1. Ti₅SnC₆ (C2/m): SevenNet-0 (machine-learned potential) heat of formation -0.53 eV per atom
2. Li₂CuI₃ (P-3m1): GW (G₀W₀@PBE) calculated electronic band gap 2.62 eV
3. LaTaO4 (Cmc21), +1.2% shear strain between [100] and [010]: PBE strain energy Es 0.320 meV/atom, τ_shear 0.608 GPa
4. InAl4Sb5 (Cm): SevenNet-l3i5 (machine-learned potential) heat of formation -0.16 eV per atom
5. ScGe₃B₃ (R3m): PET-OMat-S (machine-learned potential) Voigt–Reuss–Hill shear modulus 20.59 GPa, Hill-averaged Young's modulus 57.25 GPa, elastic modulus C11 126.2 GPa, elastic modulus C12 79.08 GPa, elastic modulus C13 39.69 GPa, elastic modulus C33 220.1 GPa
6. SnTiN₂ (R-3m), at 15 GPa: PBEsol mean Fermi velocity ⟨vF⟩ 2.755 10⁵ m/s
7. NbCd (Pmma): r2SCAN density 8.939 g/cm^3, ⟨dNN⟩ 2.814 Å, lattice constant a 4.851 Å, unit-cell parameter b 2.892 Å, unit-cell edge length c 5.437 Å, average nearest-neighbor distance at the 12-coordinate Cd site 3.021 Å
8. Nb4Ni3P8 (P-4m2): PBEsol density of states N(E) averaged over approximately EF ± 0.4 eV 0.416 states/eV per atom